{"formula": "CH₃CH₂OH* → CH₂CH₂OH* + H* on Ir(111) precovered with 1.9 hfac nm⁻²", "case": "1.61 nm² cell, hfac: hexafluoroacetylacetonate", "xc": "optB88-vdW//rev-vdW-DF2", "remark": "not checked against measurements", "reaction energy relative to isolated adsorbed species, without coadsorbate interactions [eV]": 0.17}
{"formula": "the reaction CH3CH2CH2* → CH3CHCH2* + H* on Al/Ru-terminated RuAl(110)", "xc": "r2SCAN+rVV10//rev-vdW-DF2", "remark": "not checked against measurements; the slab's lower magnetic state isn't used", "reaction energy relative to isolated adsorbed species, without coadsorbate interactions [eV]": -0.51}
{"formula": "the reaction COH* → CO* + H* on Mo/Si-terminated tetragonal MoSi2(110)", "xc": "rev-vdW-DF2", "remark": "not checked against measurements", "reaction energy relative to isolated adsorbed species, without coadsorbate interactions [eV]": -0.80}
{"formula": "glassy SnO₂", "case": "reaction Sn-O + NH3 → Sn-NH2 + H-O of one molecule with one Sn-O bond, for a single typical 2.12 Å bond, target Sn 6-fold coordinated by O, leaving O 4-fold by Sn at 95°, 100° and 117° to the bond", "xc": "r2SCAN on r2SCAN+rVV10 geometries", "remark": "the same calculation in r2SCAN+rVV10 missed its lab check on reaction energies; a learned potential made the glass; other bonds change too; the search is unsure in glasses with a metal", "net reaction energy E_rxn (reference: molecule in vacuum and empty glass matrix, negative values favorable) [eV]": 2.38}
{"formula": "amorphous SiO2 with 4.1 OH per nm²", "case": "reaction O-H* + O-Ti(C5H5)(NMe2)2* → (O)2Ti(C5H5)(NMe2)* + HNMe2 (later ligand exchange; following O-H* + TiCp(NMe2)3 → O-Ti(C5H5)(NMe2)2* + HNMe2; the grafted Ti is bonded to one O of the surface), 1.45 nm² cell", "xc": "HSE06-D3(BJ)//r2SCAN+rVV10 with a ωB97M-V cluster correction", "remark": "not checked against measurements; one patch of a glass that a learned potential made", "reaction energy ΔE with the products at infinite separation [eV]": -0.04, "reaction energy excluding product desorption [eV]": -0.46, "energy cost of releasing the product molecule from the surface into the gas phase [eV]": 0.41}
{"formula": "HCOOH* dissociation to HCOO* and H* on the Ru(0001) surface at a Cp precoverage of 1.9 nm⁻²", "case": "lateral cell area: 1.59 nm²", "xc": "RPBE//rev-vdW-DF2", "remark": "not checked against measurements", "reaction energy relative to isolated adsorbed species, without coadsorbate interactions [eV]": -1.12}
{"formula": "decomposition of surface-bound PF₃ to surface-bound PF₂ and fluorine adatom on Pt(111)", "xc": "optB88-vdW//rev-vdW-DF2", "remark": "not checked against measurements", "reaction energy relative to isolated adsorbed species, without coadsorbate interactions [eV]": 1.03}
{"formula": "*SiF₃CH₃ → *CH₃ + *SiF₃ on the Si-terminated (110) facet of Mo₅Si₃", "xc": "optB88-vdW//rev-vdW-DF2", "remark": "not checked against measurements", "reaction energy relative to isolated adsorbed species, without coadsorbate interactions [eV]": -0.33}
{"formula": "elementary step CH₃CH₂OH* → CH₃CH₂O* + H* on PF₃-covered Rh(111) with 3.0 preadsorbed PF₃ per nm²", "case": "lateral cell area: 1.01 nm²", "xc": "RPBE//rev-vdW-DF2", "remark": "not checked against measurements", "reaction energy relative to isolated adsorbed species, without coadsorbate interactions [eV]": -0.01}
{"formula": "borosilicate glass with four B to 15 Si (modelled as Si30B8O72)", "case": "reaction Si-O + HCl → Si-Cl + H-O of one molecule with one Si-O bond, at one 1.62 Å bond picked for a low transition state, with the attacked Si bonded to 4 O, and the leaving O to 1 B and 1 Si at an angle of 136° to the bond", "xc": "rev-vdW-DF2 on r2SCAN+rVV10 geometries", "remark": "the same calculation in r2SCAN+rVV10 missed its lab check on reaction energies; the glass is a bond-switching model", "net reaction energy E_rxn (reference: molecule in vacuum and empty glass matrix, negative values favorable) [eV]": 0.01}
{"formula": "dissociation of adsorbed IrCl(CO) into adsorbed IrCl and CO on the Al/Ir-terminated IrAl(110) surface bearing 4.9 I atoms per nm²", "case": "lateral cell area: 1.02 nm²", "xc": "RPBE//rev-vdW-DF2", "remark": "this method puts whole depositions too far uphill", "reaction energy relative to isolated adsorbed species, without coadsorbate interactions [eV]": -0.16}
{"formula": "hydroxylated α-Al2O3(1-102), with 4.1 terminal OH and 4.1 bridging OH per nm²", "case": "etch step *Al + *OH + HF(g) + HF(g) → *Al-F + HF(g) + H2O(g) (HF turning OH into H2O, with a second HF as the proton's relay), 1.22 nm² cell", "xc": "r2SCAN+rVV10", "remark": "not checked against measurements", "net energy change from isolated reactants to isolated products [eV]": -0.56, "relative energy of the adsorbed product state (separated reactants = 0) [eV]": -3.59, "E(both gaseous products desorbed) − E(both adsorbed) [eV]": 3.03}
{"formula": "Si0.5Ge0.5(100)-(2×1), with one H on each dimer atom", "case": "etch step (*Si)SiH3 → *SiH + SiH2(g) (SiH2 leaving; once the site has reacted with 2 H2), at the Si that starts bonded to H at 1.48, H at 1.49, H at 1.49 and Si at 2.35 Å, whose 1.48 Å bond breaks, whose 2.35 Å bond breaks, 1.22 nm² cell", "xc": "HSE06-D3(BJ)//r2SCAN+rVV10 with a ωB97M-V cluster correction", "remark": "r2SCAN+rVV10 missed its lab check on desorption; may include the relief of strain in an etched pit; one random arrangement of the alloy", "reaction energy ΔE with the products at infinite separation [eV]": 2.59}
{"formula": "reaction Sc(CH3NCH2)* → Sc* + CH3NCH2* on Sc/Si-terminated ScSi(010) (axes c < a < b)", "xc": "rev-vdW-DF2", "remark": "this method puts whole depositions too far uphill", "reaction energy relative to isolated adsorbed species, without coadsorbate interactions [eV]": 1.58}
{"formula": "glassy HfAl₂O₅", "case": "reaction Al-O + HCl → Al-Cl + H-O of one molecule with one Al-O bond, for one representative 1.85 Å Al–O bond, attacked Al coordinated by 4 O, leaving O by 3 Al, at 119° and 121° to the breaking bond", "xc": "r2SCAN on r2SCAN+rVV10 geometries", "remark": "the same calculation in r2SCAN+rVV10 missed its lab check on reaction energies; a learned potential made the glass; other bonds change too; the search is unsure in glasses with a metal; the molecule falls apart with no barrier; includes a lasting rearrangement of the glass", "net reaction energy E_rxn (reference: molecule in vacuum and empty glass matrix, negative values favorable) [eV]": 2.09}
{"formula": "the reaction SiH3CH3* → CH3* + SiH3* on Si-terminated CoSi2(111) precovered with 5.4 CH3 per nm²", "case": "1.12 nm² cell", "xc": "r2SCAN+rVV10//rev-vdW-DF2", "remark": "not checked against measurements; the surface itself rearranges; the layer rearranges into a lower form than its reference", "reaction energy relative to isolated adsorbed species, without coadsorbate interactions [eV]": -0.92}
{"formula": "the reaction SiHCl3* → SiHCl2* + Cl* on Ni/Si-terminated NiSi(111) precovered with 7.8 Ni per nm²", "case": "1.16 nm² cell", "xc": "rev-vdW-DF2", "remark": "not checked against measurements; an adsorbed state may be short-lived; it may split as it lands", "reaction energy relative to isolated adsorbed species, without coadsorbate interactions [eV]": -1.10}
{"formula": "reaction Zr(CH3O)(MeCp)2(CH2)* → Zr(CH3O)(MeCp)2* + CH2* on Si-terminated ZrSi2(021) (axes c < a < b)", "xc": "optB88-vdW//rev-vdW-DF2", "remark": "this method puts whole depositions too far uphill", "reaction energy relative to isolated adsorbed species, without coadsorbate interactions [eV]": 0.06}
{"formula": "the reaction SiH3CH3* → CH3* + SiH3* on Ru/Si-terminated CsCl-type RuSi(110) precovered with 14.4 Si per nm²", "case": "0.97 nm² cell", "xc": "RPBE//rev-vdW-DF2", "remark": "not checked against measurements; the surface itself rearranges; the layer rearranges into a higher form than its reference, and a lower one may exist", "reaction energy relative to isolated adsorbed species, without coadsorbate interactions [eV]": -0.49}
{"formula": "glassy Zr₂Al₂O₇", "case": "reaction Zr-O + HCl → Zr-Cl + H-O of one molecule with one Zr-O bond, site-averaged over 3 representative bonds", "xc": "r2SCAN on r2SCAN+rVV10 geometries", "remark": "the same calculation in r2SCAN+rVV10 missed its lab check on reaction energies; a learned potential made the glass; the search is unsure in glasses with a metal; many such bonds gave no path; at some sites the attacked bond doesn't fully break; at some sites it includes a lasting rearrangement of the glass", "net reaction energy E_rxn (reference: molecule in vacuum and empty glass matrix, negative values favorable) [eV]": 2.42}
{"formula": "amorphous La2Si2O7", "case": "reaction Si-O + HBr → Si-Br + H-O of one molecule with one Si-O bond, at one 1.68 Å bond picked for a low transition state, with the attacked Si bonded to 4 O, and the leaving O to 2 Si and 1 La at angles of 115° and 122° to the bond", "xc": "PBE0-D3(BJ) on r2SCAN+rVV10 geometries", "remark": "the same calculation in r2SCAN+rVV10 missed its lab check on reaction energies; a learned potential made the glass; other bonds change too; the search is unsure in glasses with a metal; the molecule splits at another bond first", "net reaction energy E_rxn (reference: molecule in vacuum and empty glass matrix, negative values favorable) [eV]": 0.61}
{"formula": "the reaction Cu(acac)2* → Cu(acac)* + acac* on Al/Cu-terminated θ-CuAl2(101)", "case": "acac: acetylacetonate", "xc": "optB88-vdW//rev-vdW-DF2", "remark": "this method puts whole depositions too far uphill", "reaction energy relative to isolated adsorbed species, without coadsorbate interactions [eV]": -0.38}
{"formula": "reaction Hf(CH3O)(MeCp)2(NH)* → Hf(CH3OH)(MeCp)2N* on Hf/N-terminated HfN(100)", "xc": "optB88-vdW//rev-vdW-DF2", "remark": "this method puts whole depositions too far uphill", "reaction energy relative to isolated adsorbed species, without coadsorbate interactions [eV]": 1.86}
{"formula": "bond-breaking step N₂H₄* → NH₂NH* + H* on fluorine-precovered molybdenum (321), 10.8 F nm⁻²", "case": "lateral cell area: 1.11 nm²", "xc": "optB88-vdW//rev-vdW-DF2", "remark": "not checked against measurements; the layer rearranges into a higher form than its reference, and a lower one may exist", "reaction energy relative to isolated adsorbed species, without coadsorbate interactions [eV]": -0.25}